| Compound | Space group | System | Method | Result |
|---|---|---|---|---|
| MnVO4 | #15 | - | r²SCAN+U | magnetic moment 0.00 μB/atom |
| In2RuO5 | #12 | - | r²SCAN | formation energy -1.53 eV/atom |
| Be3WN4 | #121 | - | r²SCAN | formation energy -0.96 eV/atom |
| Nb4V3Mn11 | #164 | - | r²SCAN | bulk modulus 78 GPa |
| Pt3CTe | P-1 | - | r²SCAN+rVV10 | formation energy -0.07 eV/atom |
| RbGdCdSe3 | Cmcm | - | r²SCAN+rVV10 | gain of a spin spiral over the lowest collinear order 0.0 meV per magnetic atom; angle from collinear of the spiral's nearest spins that turn 0.00 °; twist of the spin spiral 0 ° per nm |
| MnPd4Ag | P4/mmm | (113) surface | PBEsol | work function 4.97 eV |
| SrSn2Sb2As4 | #164 | - | r²SCAN | energy above competing phases 27 meV/atom; states at Fermi level 0.05 per eV per atom |